DFT results

ωB97M-V//ωB97X-D3(BJ) predicts that gaseous AsH2(SH) (name: (sulfanyl)arsine) has an As(4p) character of the attached electron's orbital at the anion's equilibrium geometry of 59 %, a S(3p) character of the attached electron's orbital at the anion's equilibrium geometry of 35 % and a r_rms of the extra electron's orbital in the relaxed anion of 2.4 Å.

B2GP-PLYP-D3(BJ)//ωB97X-D3(BJ) predicts that the gas-phase dissociation Se(SiMe3)Cl → SeCl + SiMe3 (remark: not checked against measurements) has a bond dissociation energy D_0 of 3.38 eV.

transition-state theory with Eckart tunneling on CCSD(T)//ωB97X-D3(BJ) gives the oxidative addition reaction Pt(CH3)2(CO) + HCl → PtH(CH3)2Cl(CO) in the gas phase (remark: the same calculation in ωB97M-V missed its lab check on rates; overstated, as the saddle lies below the reactants; may be far slower at low pressure; its basis overbinds saddles with such heavy atoms, so the barrier is probably too low) a log10 of the high-pressure-limit rate constant (cm³ molecule⁻¹ s⁻¹) at 100 °C of -12.8, a log10 of the high-pressure-limit rate constant (cm³ molecule⁻¹ s⁻¹) at 200 °C of -12.9, a log10 of the high-pressure-limit rate constant (cm³ molecule⁻¹ s⁻¹) at 300 °C of -12.9 and a log10 of the high-pressure-limit rate constant (cm³ molecule⁻¹ s⁻¹) at 400 °C of -12.8.

r2SCAN on r2SCAN+rVV10 geometries gives the reaction Si-CH3 + CH3OH → Si-OCH3 + CH4 of one molecule with one Si-CH3 bond in a-SiCN:H with 39 at.% H (modeled as Si36N22C28H54) (one typical scissile bond (1.87 Å), attack at Si bearing 1 H and 3 C, leaving-group C attached to 3 H and 1 Si at 105°, 113° and 114° to the scissile bond) (remark: the same calculation in r2SCAN+rVV10 missed its lab check on reaction energies; the glass is a bond-switching model) an E_products − E_reactants (free molecule and empty glass as reactants, byproduct removed to the gas phase) of -1.24 eV.

ωB97M-V//r2SCAN+rVV10 predicts that the reaction O-H* + Mo(NtBu)2(NMe2)2 → O-Mo(NtBu)2(NMe2)* + HNMe2 (Mo(NtBu)2(NMe2)2 = bis(tert-butylimido)bis(dimethylamido)molybdenum) at a full inhibitor layer of butylphosphonic acid (bound by BuPO3H2 + OH* → PC4H10O3* + H2O; 3.4 per nm²) on amorphous SiO2 with 4.1 OH per 100 Å² of surface (1.45 nm² supercell) (remark: not checked against measurements; from a constrained structure, not a true saddle; one patch of a glass that a learned potential made; the slab has a lower form) has a transition-state energy referenced to the reactants at infinite separation of 3.39 eV and an activation energy Ea referenced to the adsorbed state of 4.47 eV.

DFT (r2SCAN) gives a Ga atom (bonded to 4 O; 3.64 Å from the defect) at interstitial H (charge -1; as a hydroxyl; nearest metals Ga at 2.6 Å, In at 2.6 Å, Ga at 2.6 Å, In at 2.7 Å and Ga at 3.1 Å) in amorphous multicomponent oxide with In, Ga and Zn cations in a mole ratio of 2:2:1 (remark: not checked against measurements; a learned potential made the glass; it may ionize in a larger cell; metals trap two of the electrons, and in HSE06 such forms are almost never as stable as charge +1; without the cell's charged background, about 0.2 eV higher per unit of positive charge; with the core hole its sign may differ) an initial-state Ga 1s core-level shift (CLS) from the mean Ga binding energy in the defect-free film of 0.18 eV and an initial-state Ga 1s core-level binding energy shift relative to the same atom in the defect-free structure of 0.05 eV.

rev-vdW-DF2 gives free-standing 2H-MoS2 monolayer containing Zr_Mo beside V_S a preferred charge state when the Fermi level lies at the middle of the band gap of -1 e.

scalar-relativistic PBE0 predicts that an isolated pair of neutral Ta and Tl atoms (lowest electronic state found, head-on collision, by centre-of-mass energy) (remark: not checked against measurements; lacks spin-orbit coupling, which matters here) has a distance of closest approach at 1 eV of 2.198 Å, a distance of closest approach at 3 eV of 2.069 Å, a distance of closest approach at 10 eV of 1.838 Å, a distance of closest approach at 30 eV of 1.573 Å and a distance of closest approach at 100 eV of 1.276 Å.

DFT (r2SCAN) predicts that an Er atom occupying a C lattice site in 4H-SiC (space group P63mc, No. 186) (4H structure, erbium shifted off the quasicubic carbon site to an interstitial-like position next to the vacancy, charge state +3) has an on-site force constant of Er along the softest direction of 10.8 eV/Å², an Er self-force constant in the principal direction of intermediate stiffness of 17.3 eV/Å² and an on-site IFC of Er (stiffest axis) of 39.2 eV/Å².

DFT (r2SCAN) predicts that O vacancy in amorphous Ga–Zn–O with a cation ratio Ga:Zn of 5:1 (structure 3, 174 atoms per cell) (remark: a learned potential made the glass; not checked against measurements; corrected for the glass's own relaxation) has a percolation barrier for migration, referenced to the deepest site, charge +2 of 1.52 eV.

DFT (r2SCAN) gives interstitial H in zinc-blende SiGe (space group F-43m) (an ordered alloy, charge -1, C3v symmetry, local vibrational mode: the 2nd highest of 3, a bend or wag of H across its bond to Si, 2-fold degenerate) a deuterium isotopic shift Δν in the harmonic approximation (D substituted for the defect H) of -229.4 cm^-1 and a harmonic frequency ratio r = ω(H)/ω(D) for deuterium substitution of the defect's hydrogen of 1.396.

hybrid DFT (HSE06) predicts that N-doped Pca2₁ HfO2 with N substituting on 6.25% of the anion sublattice and compensating O vacancies on 3.12% of O sites (zero stress, Hf32O58N4 supercell, single domain, axis 1 ∥ long axis, axis 3 ∥ P (fluorite reference)) (remark: not checked against measurements) has an e33 of -0.37 C m⁻², an e31 of -0.77 C m⁻², an e32 of -0.89 C m⁻², an e15 of -0.12 C m⁻² and an e24 of 0.81 C m⁻².

DFT (r2SCAN) gives P on Hf's site in HfZrO4 (space group P-1) (an ordered alloy) a d_min(P–O), q = +1 of 1.53 Å, an off-center displacement of P (charge state +1) of 0.67 Å, a d_min(P–O), q = -1 of 1.64 Å and an off-center displacement of P (charge state -1) of 0.59 Å.

r2SCAN+rVV10 predicts that the reaction CH3* → CH2* + H* (decomposition of an adsorbed fragment; the group's H moves to a surface Si atom that is two bonds from its site, and its C atom bonds to a surface Si atom that is bonded to its site) at the two atoms of one dimer (Si-CH3 and Si-H) on otherwise clean Si(001)-2×1 (2.36 nm² cell) (remark: not checked against measurements; a bare dimer is flat rather than buckled in some state; a state with two lone dangling bonds may have a lower, spin-polarized form) has an E_rxn of 0.33 eV.

r2SCAN+rVV10//rev-vdW-DF2 predicts that the reaction CHCHCO* → CCHCO* + H* on Ru(0001) (remark: not checked against measurements) has a ΔE_rxn (species adsorbed separately) of -0.24 eV.

HSE06-D3(BJ)//r2SCAN+rVV10 gives the reaction HfCl4 → HfCl3* + Cl* (dissociative adsorption) on InP(110) surface, no adsorbates or surface termination groups (1.47 nm² surface cell) (remark: not checked against measurements) an E_ads before reaction (negative = bound) of -1.76 eV and an energy change on going from the separated reactants to the product of -1.39 eV.

LC-ωPBE-D3(BJ)/SMD//B3LYP-D4 gives the splitting of the germanium model compound Ge(OH)3-GeH3 at the Ge-Ge bond by the HF2⁻ anion in water (plus 3 explicit H2O, etchant conc. 1 M, proceeding associatively) (remark: this method missed its lab check) a G_rel of the product complex (25 °C, reference: infinitely separated reactants) of -2.6 kJ/mol.

r2SCAN on r2SCAN+rVV10 geometries predicts that one H2 molecule in amorphous Ta2O5 (at one cell's lowest site, centred 2.4 Å from the nearest atom of the undisturbed glass, closest contact H to O 2.21 Å) (remark: not checked against measurements; a learned potential made the glass) has an energy of solution from the gas phase (negative if energetically favourable) of 0.17 eV.

transition-state theory on optB88-vdW//r2SCAN+rVV10 gives MoO2Cl2 adsorbed on a full inhibitor layer of acetylacetone (enol) (bound by Hacac → C5H7O2* + ½ H2; 2.7 per nm²) on bare W(110) (1.48 nm² cell) (remark: not checked against measurements; it binds more strongly between the inhibitors; with estimated vibrations) an Arrhenius activation energy for molecular desorption (400 °C) of 0.54 eV, a log10 of the rate constant for non-dissociative desorption in s⁻¹ at 250 °C of 11.2, a log10 of the rate constant for non-dissociative desorption in s⁻¹ at 400 °C of 12.4 and a log10 of the rate constant for non-dissociative desorption in s⁻¹ at 550 °C of 13.1.

PBE0-D3(BJ)//ωB97X-D3(BJ) predicts that the gas-phase dissociation HfCp2F → HfCp2 + F (remark: not checked against measurements; a ground state's spin is unsure) has a bond dissociation energy D_0 of 6.65 eV.

scalar-relativistic r2SCAN predicts that an isolated pair of neutral Pd and Au atoms (lowest electronic state found, spin-unrestricted) has a mean-square total spin ⟨S²⟩ at a distance of 0.9 Å of 0.77, a mean-square total spin ⟨S²⟩ at a distance of 1 Å of 0.76, a mean-square total spin ⟨S²⟩ at a distance of 1.1 Å of 8.76, a mean-square total spin ⟨S²⟩ at a distance of 1.2 Å of 8.76, a mean-square total spin ⟨S²⟩ at a distance of 1.3 Å of 1.44 and a mean-square total spin ⟨S²⟩ at a distance of 1.4 Å of 0.84.

PBE0-D3(BJ)//ωB97X-D3(BJ) gives the gas-phase dissociative electron attachment e⁻ + AlCpCl2 → AlCl2 + Cp⁻ (remark: not checked against measurements) an Eth (thermochemical, 0 K) of 1.63 eV.

r2SCAN on HSE06 geometries gives the H–Fe complex (H_i–Fe_Ga) in GaN (charge 0, spin 2, about Cs symmetry, nucleus: Ga with 4 N at 1.94 to 1.96 Å, 2.93 Å from the atom with the most spin, mean of 2 alike) a ⁶⁹Ga quadrupolar coupling constant CQ of -3.30 MHz and a spin density integrated over the atom's Voronoi cell of 0.010 electrons.

r2SCAN+rVV10 gives AlMe2Cl adsorbed on bare WC(0001), ending in W (molecular adsorption, coverage 1.14 nm⁻²) (remark: at best metastable, as a reacted form is lower in r2SCAN+rVV10) a sum of the net atomic Bader charges over the adsorbate of -0.28 e and a work function change upon adsorption of -0.66 eV.

HSE06 on r2SCAN geometries gives a Ga atom (bonded to 4 O; 3.60 Å from the defect) at an O vacancy holding one H (charge -1; as H on metal; the missing O was bonded to 1 In, 1 Ga and 1 Zn; nearest metals Zn at 1.6 Å, Ga at 2.0 Å, In at 2.5 Å, Ga at 3.2 Å and Zn at 3.7 Å) in amorphous InGaZnO4 with a low mass density of 4.75 g cm⁻³ (remark: such values missed their lab check; a learned potential made the glass; metals trap two of the electrons, and in HSE06 such forms are almost never as stable as charge +1) a nuclear quadrupole coupling constant C_Q of ⁷¹Ga of -13.4 MHz.

DFT (PBEsol) predicts that a Rh atom occupying a Co lattice site in CaF2-type CoSi2 (remark: not checked against measurements) has a change in defect formation energy at -1.5% volumetric strain under hydrostatic deformation of 126 meV, a change in defect formation energy at +1.5% volumetric strain under hydrostatic deformation of -119 meV, a change in defect formation energy at -2% biaxial strain in the (001) plane of 110 meV, a change in defect formation energy at +2% biaxial strain in the (001) plane of -142 meV, a ΔEf at -1% strain under uniaxial stress along [100] of 18 meV and a ΔEf at +1% strain under uniaxial stress along [100] of -22 meV.

PBEsol on HSE06 geometries predicts that the vacancy–Mg complex (V_N–Mg_Si) in β-Si3N4 (charge 0, spin 1/2, on the N site with 3 Si at a mean 1.73 Å, about Cs symmetry, nucleus: N with 3 Si at 1.69 to 1.76 Å, 1.69 Å from the atom with the most spin, mean of 2 alike) (remark: this charge is never the stable one) has an isotropic ¹⁴N hfcc of 4.18 MHz, an axial part b of the ¹⁴N hyperfine interaction (A∥ = a_iso + 2b) of 1.49 MHz, a quadrupolar coupling constant CQ for nitrogen-14 of -2.14 MHz and a spin density integrated over the atom's Voronoi cell of 0.028 electrons.

hybrid DFT (HSE06) gives Si on Ga's site next to a vacancy of In in CuAu-I ordered InGaAs2 (space group P-4m2) (an ordered alloy, in its lowest form at each charge) (remark: it may have changed its form; not checked against measurements) a ΔE_form (+2% biaxial strain, (001) plane, q = 0) of 324 meV.

harmonic transition-state theory on RPBE//rev-vdW-DF2 predicts that the reaction Ru(Me-amd)(CO)2* → Ru(Me-amd)(CO)* + CO* on Al-terminated RuAl(100) (Me-amd: N,N'-dimethylacetamidinate) (remark: the saddle has no imaginary mode on a rigid slab; the barrier may be too low, as DFT didn't follow the whole path) has a log₁₀ of the forward rate constant kf (s⁻¹) at 200 °C of -1.5, a log₁₀ of the forward rate constant kf (s⁻¹) at 300 °C of 1.0, a log₁₀ of the forward rate constant kf (s⁻¹) at 400 °C of 2.8 and a log10 of the reverse rate constant in s⁻¹ at 300 °C, per site at unit coverages of 3.4.

r2SCAN on r2SCAN+rVV10 geometries predicts that a surface Ni atom (bonded to H, 6 Al and 4 Ni; 0.1 Å below the adsorbate-free surface's top heavy atom; one of 2 alike) beside reacted H2Se (split into Se (on Al and Ni) and 2 × H (on Ni)) on bare NiAl(110) (coverage 1.08 per nm²) (remark: other products may be lower) has an atoms-in-molecules (AIM) charge on Ni in the ground state of -1.38 e and a final-state Bader charge of Ni, including the core-hole charge of -0.62 e.

hybrid DFT (HSE06) gives a Ga atom (bonded to 1 H at 1.54 Å and 3 N at 1.97 to 2.00 Å; 0.7 Å into the GaN from the interface) in a stack of Si3N4/GaN(1-100) (remark: one small model of the interface) a Ga IAO charge (ground state) of 0.65 e.

DFT (PBEsol) predicts that ZrO2 (polar orthorhombic, No. 29) doped with Gd and Nb on 12.5% and 12.5% of the cation sites respectively (stress-free, one Zr24Gd4Nb4O64 SQS, monodomain, 1 = long axis, 3 = polarization direction with fluorite as the nonpolar reference) (remark: not checked against measurements) has a film piezoelectric modulus d33,f under substrate clamping, along c of -6.43 pm/V.